Calculated properties

- amorphous Al₂O₃ film surface with an areal OH density of 7.2/nm², tetrakis(dimethylamido)hafnium adsorbed on a full inhibitor layer of acetylacetone (enol) (bound by Hacac + OH* → C5H7O2* + H2O; 3.6 per nm²), 1.11 nm² cell, gas at 10 Pa: transition-state theory on ωB97M-V//r²SCAN+rVV10 (remark: not checked against measurements; one patch of a glass that a learned potential made; the slab has a lower form; with estimated vibrations) log10(equilibrium coverage) of the molecularly adsorbed species at 250 °C, as a fraction of sites and with reactions neglected -11.1
- amorphous SiO₂ film surface with an areal OH density of 4.1/nm², (dimethylamino)dimethyl(3,3,3-trifluoropropyl)silane adsorbed, 1.45 nm² cell, gas at 10 Pa: transition-state theory on ωB97M-V//r²SCAN+rVV10 (remark: not checked against measurements; one patch of a glass that a learned potential made; the slab has a lower form) log10(equilibrium coverage) of the molecularly adsorbed species at 250 °C, as a fraction of sites and with reactions neglected -5.3
- amorphous Si₃N₄ with surface densities of 4.3 NH₂ and 4.3 NH per nm², TiCl4 adsorbed on a full inhibitor layer of acetic acid (bound by AcOH + NH2* → C2H3O2* + NH3; 4.3 per nm²), 1.16 nm² cell, gas at 10 Pa: transition-state theory on optB88-vdW//r²SCAN+rVV10 (remark: not checked against measurements; one patch of a glass that a learned potential made; the slab has a lower form; with estimated vibrations) log10(equilibrium coverage) of the molecularly adsorbed species at 250 °C, as a fraction of sites and with reactions neglected -3.0
- amorphous HfO2 with 6.7 OH per nm², carrying the product of MoOCl4 → MoOCl3* + Cl*, H2 adsorbed, 1.19 nm² cell, gas at 10 Pa: transition-state theory on ωB97M-V//r²SCAN+rVV10 (remark: not checked against measurements; one patch of a glass that a learned potential made; the precursor's own reaction is doubtful; the reference surface relaxed to a lower form) log10(equilibrium coverage) of the molecularly adsorbed species at 250 °C, as a fraction of sites and with reactions neglected -6.6
- bare Mo(110), tris(dimethylamino)(methyl)silane adsorbed, 1.12 nm² cell, gas at 10 Pa: transition-state theory on rev-vdW-DF2//r²SCAN+rVV10 (remark: this method missed its lab check on desorption) log10(equilibrium coverage) of the molecularly adsorbed species at 250 °C, as a fraction of sites and with reactions neglected -4.1
- bare Ru(0001) slab, tetrakis(tert-butoxo)hafnium adsorbed on a full inhibitor layer of aniline (bound by aniline → C6H6N* + ½ H2; 1.9 per nm²), 1.57 nm² cell, gas at 10 Pa: transition-state theory on r²SCAN+rVV10 (remark: not checked against measurements; with estimated vibrations) log10(equilibrium coverage) of the molecularly adsorbed species at 250 °C, as a fraction of sites and with reactions neglected -4.5
- bare Cu(111) slab, RuO4 adsorbed on a full inhibitor layer of methanesulfonic acid (bound by MeSO3H → CH3SO3* + ½ H2; 5.4 per nm²), less one molecule per cell,, 1.48 nm² cell, gas at 10 Pa: transition-state theory on r²SCAN+rVV10 (remark: not checked against measurements; the inhibitors move aside, over an unknown barrier; the reference layer relaxed to a lower form; with estimated vibrations) log10(equilibrium coverage) of the molecularly adsorbed species at 250 °C, as a fraction of sites and with reactions neglected 0.0
- bare W(110), (cyclopentadienyl)tris(dimethylamido)zirconium adsorbed on a full inhibitor layer of aniline (bound by aniline → C6H6N* + ½ H2; 2.0 per nm²), 1.48 nm² cell, gas at 10 Pa: transition-state theory on optB88-vdW//r²SCAN+rVV10 (remark: not checked against measurements; its electronic state is in doubt; with estimated vibrations) log10(equilibrium coverage) of the molecularly adsorbed species at 250 °C, as a fraction of sites and with reactions neglected -4.1
- O-terminated TiN(111) with 1 ML O on the sites of the next N layer and H on 1/3 of the O atoms, bis(cyclopentadienyl)dimethylhafnium adsorbed, 0.93 nm² cell, gas at 10 Pa: transition-state theory on rev-vdW-DF2//r²SCAN+rVV10 (remark: not checked against measurements) log10(equilibrium coverage) of the molecularly adsorbed species at 250 °C, as a fraction of sites and with reactions neglected -6.9
- amorphous WO₃ with an OH density of 4.1 nm⁻², as a model of native W oxide, bis(ethylcyclopentadienyl)ruthenium adsorbed, 1.46 nm² cell, gas at 10 Pa: transition-state theory on optB88-vdW//r²SCAN+rVV10 (remark: not checked against measurements; one patch of a glass that a learned potential made) log10(equilibrium coverage) of the molecularly adsorbed species at 250 °C, as a fraction of sites and with reactions neglected -2.0
- Cu₂O(100) with 5.6 bridging OH/nm² (model of native copper oxide), isopropoxodimethylaluminium adsorbed, 1.43 nm² cell, gas at 10 Pa: transition-state theory on optB88-vdW//r²SCAN+rVV10 (remark: not checked against measurements; includes a rearrangement of the surface) log10(equilibrium coverage) of the molecularly adsorbed species at 250 °C, as a fraction of sites and with reactions neglected -0.3